* CaLaCo2N2 (space group P-4m2): DFT (r2SCAN) maximum local magnetic moment 1.22 Bohr magnetons, μ_0M 0.00 T, unsigned degree of spin polarisation at E_F 0.00 %, energy change from FM to the most stable non-FM ordering -26.5 meV per magnetic atom
* FeMgTe2 (space group P-3m1): DFT (r2SCAN) maximum local magnetic moment 3.41 Bohr magnetons, μ_0M 0.00 T, energy change from FM to the most stable non-FM ordering -32 meV per magnetic atom
* Cu4VSe4 (space group P-43m): DFT (r2SCAN) maximum local magnetic moment 1.32 Bohr magnetons, μ_0M 0.00 T, unsigned degree of spin polarisation at E_F 0.00 %, energy change from FM to the most stable non-FM ordering -7 meV per magnetic atom
* NiAs-type TeV: hybrid DFT (HSE06) maximum local magnetic moment 2.64 Bohr magnetons, μ_0M 0.00 T, energy change from FM to the most stable non-FM ordering -133 meV per magnetic atom
* Be15CrFe7Si (space group R3m): DFT (r2SCAN) maximum local magnetic moment 2.55 Bohr magnetons, μ_0M 0.91 T, unsigned degree of spin polarisation at E_F 47 %, energy change from FM to the most stable non-FM ordering 26 meV per magnetic atom
* Ge4HfMnNiZn2 (space group Amm2): DFT (r2SCAN) (remark: the magnetic order is undecided) maximum local magnetic moment 3.91 Bohr magnetons, μ_0M 0.12 T, unsigned degree of spin polarisation at E_F 2 %, energy change from FM to the most stable non-FM ordering -11 meV per magnetic atom
* Cu2VO3 (space group P1): r2SCAN+U maximum local magnetic moment 1.41 Bohr magnetons, μ_0M 0.17 T, energy change from FM to the most stable non-FM ordering -26 meV per magnetic atom
* CaN2Ni (space group Pccm): DFT (r2SCAN) maximum local magnetic moment 0.65 Bohr magnetons, μ_0M 0.00 T, unsigned degree of spin polarisation at E_F 0.00 %
* Be4CuO5 (space group P4_2/mmc): r2SCAN+U maximum local magnetic moment 0.66 Bohr magnetons, μ_0M 0.00 T, energy change from FM to the most stable non-FM ordering -3 meV per magnetic atom
* Co6Ge2Mn3P (space group P-3m1): DFT (r2SCAN) maximum local magnetic moment 3.24 Bohr magnetons, μ_0M 1.38 T, unsigned degree of spin polarisation at E_F 100 %, energy change from FM to the most stable non-FM ordering 121 meV per magnetic atom
* Sr3Co2O5Br2 (space group Cmce): HSE06+D3 maximum local magnetic moment 2.88 Bohr magnetons, μ_0M 0.00 T, energy change from FM to the most stable non-FM ordering -262 meV per magnetic atom
* NaSr3RuO6 (space group R-3c): DFT (r2SCAN) maximum local magnetic moment 1.58 Bohr magnetons, μ_0M 0.00 T, energy change from FM to the most stable non-FM ordering -21 meV per magnetic atom
* Ag3Mg3Sc4 (space group P4/nmm): DFT (r2SCAN) (remark: the magnetic order is undecided) maximum local magnetic moment 0.24 Bohr magnetons, μ_0M 0.00 T, unsigned degree of spin polarisation at E_F 0.00 %, energy change from FM to the most stable non-FM ordering -1 meV per magnetic atom
* MnSe3Zr (space group P4/nmm): r2SCAN+rVV10 (remark: the magnetic order is undecided) maximum local magnetic moment 4.13 Bohr magnetons, μ_0M 0.03 T, unsigned degree of spin polarisation at E_F 36 %, energy change from FM to the most stable non-FM ordering -2 meV per magnetic atom
* CrNb2O6 (space group P42/mnm): r2SCAN+U maximum local magnetic moment 2.48 Bohr magnetons, μ_0M 0.00 T, energy change from FM to the most stable non-FM ordering -2 meV per magnetic atom
* Fe4GeLu2Si2Sn (space group Amm2): DFT (r2SCAN) maximum local magnetic moment 2.64 Bohr magnetons, μ_0M 0.71 T, unsigned degree of spin polarisation at E_F 24 %, energy change from FM to the most stable non-FM ordering 6.4 meV per magnetic atom